First-principles data

CO2 in P212121 | optB86b-vdW | ρ: 2.15 g/cm3 | E_compound − E_competing phases: 271 meV atom⁻¹; vs measured: CO2 (dry ice, Pa-3): density 1560 kg/m³
monoclinic TiGaBa3N4 in C2/c | r2SCAN meta-GGA | ρ: 5.36 g/cm3 | E_compound − E_competing phases: 48 meV atom⁻¹ | E_coh: 4.67 eV per atom